Formula, Case, Functional, N–O separation for the bond that undergoes scission in the reaction [Å], N-O Mayer bond order (bond broken by the reaction), r(Cu–O) for the bond made in the reaction [Å], Mayer bond order of the new Cu–O bond made by the reaction
transition state of the gas-phase oxygen transfer Cu(acac) + N2O → CuO(acac) + N2, "triplet path, step 1 of 2; acac: acetylacetonate", ωB97X-D3(BJ), 1.24, 1.50, 2.83, 0.11